Crystal & Symmetry & Case & Method & Remark & Result \\
\hline
ordered HfTe$_{0.25}$Se$_{0.75}$ & P1 & - & MS-B86bl & doubtful: it includes the strain energy of another functional's geometry & ΔH$_{f}$ -0.99 eV per atom \\
Mg$_{3}$S$_{2}$Se$_{4}$Zn$_{3}$ & P3m1 & at 2 GPa & GGA-PBEsol & - & directionally averaged hole effective mass (harmonic mean) 0.399 m_e \\